BaF2(111), reaction Ba* + 2 F* + 2 NH3(g) → Ba vacancy + BaF2(NH3)2(g) at a top Ba atom (originally bonded to 7 F), 1.48 nm² cell | rev-vdW-DF2//r2SCAN+rVV10 (remark: not checked against measurements) | net reaction energy per atom removed: 4.24 eV
Si0.5Ge0.5(100) passivated with OH on the Si end and H on the Ge end of every dimer, switching sides from one dimer to the next in the row, Hf atom (in C8H25HfN4; bonded to 4 N, and to O of the surface) of reacted Hf(NMe2)4 (turned into C8H25HfN4 (with H from the slab, on O)), surface coverage 0.82 nm⁻² | PBEsol ΔSCF on r2SCAN+rVV10 geometries (remark: its lab check passed, but had no case like this; one random arrangement of the alloy; its calibration, in a metal, may not carry over; other products may be lower; less sure for a transition metal in a compound) | E_B(Hf 4f7/2) (adsorbate-free surface E_vac = 0, calibrated to one experimental line): 19.46 eV
single oxygen vacancy flanked by 2 N that substitute for 2 O, near the interface of amorphous ZrO2 on amorphous Al2O3, 0.1 Å into the a-Al2O3 from interface 1 | HSE06 hybrid DFT (remark: one site in one model; involves a charge at which two N have bonded as N2 or its anion) | total spin magnetic moment (q = +4): 0.00 Bohr magnetons
InP (space group F-43m), ordered alloy with C on 1 of 8 In sites, neutral In7CP8 cell of symmetry R3m | RPBE (remark: may be of another magnetic state) | average lattice parameter a referred to the host unit cell: 5.910 Å | mean interaxial angle α in the host-cell setting: 88.31 degrees | mean interaxial angle β of the host cell: 88.31 degrees | mean cell angle γ of the host's cell: 88.31 degrees
ZnS (space group F-43m), Li on Zn's site at the S core of the 30° Shockley partial, Burgers vector 1/6⟨112⟩, line along ⟨110⟩, glide plane (111), core structure: glide set, unreconstructed, one defect per 15.2 Å of line | r2SCAN meta-GGA | shortest interatomic distance from Li in the bulk crystal (charge state -1): 2.36 Å | Löwdin charge of Li in the bulk, charge state -1: 0.61 e
pristine p(2×2)-reconstructed Ge(100) with buckled dimers, C atom (bonded to H, N and C; C-N 1.34 Å, C-C 1.41 Å) of intact adsorbed pyrrole, surface coverage 0.78 nm⁻² | r2SCAN on r2SCAN+rVV10 geometries (remark: less sure, as electrons probably drifted into a level that the hole pulls down) | QTAIM charge of C in the presence of the core hole, including the hole's charge: -0.75 e | increase in the adsorbate's Bader electron population with the core hole (an overestimate of the charge transfer): 0.39
ScI3(g) + 5/6 Si3H8(g) → ScSi(s) + 3/2 SiI2(g) + 10/3 H2(g) | ωB97M(2) with measured sublimation enthalpies and rev-vdW-DF2's formation energy of the solid (remark: the same calculation in ωB97M-V missed its lab check) | reaction enthalpy at 298 K: 1.95 eV
amorphous indium-zinc oxide (1:2 In:Zn), O atom (bonded to 2 In and 2 Zn; 2.78 Å from the defect) at interstitial H (charge +1; as a hydroxyl; nearest metals Zn at 2.5 Å, In at 2.6 Å, Zn at 2.6 Å, Zn at 2.6 Å and In at 3.0 Å) | LAK on r2SCAN geometries (remark: such values missed their lab check; a learned potential made the glass; includes a lasting rearrangement of the glass) | ¹⁷O quadrupolar coupling constant C_Q: -2.25 MHz
aqueous oxidation of the Si-As bond of SiF3-AsH2 (a cluster model of arsenic-doped silicon) by HO2⁻, reactants plus 3 explicit H2O, etchant conc. 1 M, multistep oxidative route | ωB97M-V/SMD//B3LYP-D4 (remark: this method missed its lab check; no saddle was found, so a constrained structure stands in for it) | ΔE‡_el (separated reactants → TS1, Si-O bond formation): -22.3 kJ mol⁻¹
(3-dimethylaminopropyl)dimethylindium adsorbed on hydroxylated bixbyite In2O3(111), with 3.4 bridging OH per nm², molecular adsorption, coverage 0.56 nm⁻² | r2SCAN+rVV10 (remark: partly dissociated, with a bond stretched by over 18%; electrons probably enter the slab's conduction band, so it's sensitive to the cell and method; a bond of the surface opens) | shortest In-O bond length between adsorbate and surface: 2.23 Å | shortest C-O bond length between adsorbate and surface: 1.46 Å | maximum change in In–C bond length upon adsorption: 1.636 Å | maximum change in In–N bond length upon adsorption: 0.540 Å | largest C-C bond length change upon adsorption: -0.011 Å
AuAl2 (space group Fm-3m), free-standing 1.49 nm diameter [110] nanowire, 41 atoms per repeat, as Al27Au14 | RPBE on rescaled r2SCAN geometries (remark: partly reconstructed from the ideal cut) | Fermi-level DOS per atom: 0.444 states/(eV atom)
trigonal ZrS2 (space group P-3m1), 1T, (0001)[-1100] shear, other stresses relaxed | r2SCAN+rVV10 (remark: the indices depend on the axes' setting, which may be turned 180° about c from the usual one) | E_strain at shear strain γ = 1.4%: 0.1 meV/atom | E_strain at shear strain γ = 3.5%: 0.9 meV/atom | E_strain at shear strain γ = 7%: 3.6 meV/atom | E_strain at shear strain γ = 10.5%: 7.5 meV/atom | E_strain at shear strain γ = 12.2%: 9.7 meV/atom | E_strain at shear strain γ = 14%: 11.9 meV/atom
antipolar Pbca phase of HfO2 with Y and Ta substituted on 6.25% and 6.25% of the cation sites, respectively, film constrained in plane to the (001) net of the polar phase, biaxially strained by 0%, own lowest-energy orientation, alloy modeled by one Hf28Y2Ta2O64 SQS | DFT-LDA (remark: not checked against measurements) | shortest edge length of the pseudo-cubic unit cell: 4.966 Å | intermediate edge length of the pseudocubic cell: 4.989 Å | long-axis lattice parameter of the pseudocubic cell: 5.189 Å
4H-SiC (space group P63mc), As on Si's site next to interstitial N, in its lowest form at each charge | r2SCAN meta-GGA (remark: not checked against measurements) | Ω_rel for q = +1 with E_F at the valence-band maximum: 13.6 Å^3 | relaxation volume for q = +1, E_F at the CBM: 13.9 Å^3 | linear strain dependence of the formation energy under in-plane biaxial tension on (001), defect charge +1, Fermi level pinned at the valence band edge: -416 meV/% | strain derivative of the defect formation energy for uniaxial stress along [100] (tensile strain positive), charge state +1, E_F at the VBM, minimum over defect orientations: -224 meV/% | upper limit over orientations of the formation energy vs. tensile strain slope, uniaxial stress along [100], charge +1, Fermi energy at the valence band edge: -52 meV/%
unfunctionalized TiC(100), ordered monolayer of the carboxylic acid C13H26O2 (R-COOH → RCOO* + ½ H2, R = dodecyl), coverage 4.29 molecules nm⁻², 2 per surface cell | optB88-vdW on rev-vdW-DF2 geometries (remark: this kind of calculation missed its lab check; such changes were mostly too negative; noisy by about 0.05 eV) | ΔWF upon coating: -0.47 eV
amorphous Ga-Zn oxide (Ga:Zn = 1:2), O atom (bonded to 2 Ga and 1 Zn at 1.83 to 1.92 Å), defect-free, quenched sample 3 | HSE06 on r2SCAN geometries (remark: such values missed their lab check; a learned potential made the glass) | ¹⁷O quadrupolar coupling constant C_Q: 4.40 MHz